{"formula": "α-cristobalite SiO2(101) with 4.9 single silanols per nm²", "case": "band of the O-H stretch of OH bonded to Si (one mode per cell) at the reacting site before the step O-SiMe3* + GaMe3 → O-GaMe2* + SiMe4 (earlier: SiMe3(NMe2) binds at O-H and loses NMe2 as HNMe2), 1.6 nm² cell", "xc": "PBEsol", "average length of the bonds undergoing the stretching vibration [Å]": 0.975}
{"formula": "Si(111) slab bearing a single chemisorbed OH on every top-layer atom", "case": "band of the O-H stretch of weakly hydrogen-bonded OH bonded to Si (one mode per cell) at the reacting site after the step O-H* + HfCl4 → O-HfCl3* + HCl, simulation cell of 1.2 nm²", "xc": "r2SCAN+rVV10", "remark": "an idealized termination; the product may have lower forms", "average length of the bonds undergoing the stretching vibration [Å]": 0.972, "k∥ (Cartesian, interatomic, along the bond) [eV/Å²]": 44.9, "dHB(H···Cl) [Å]": 2.36}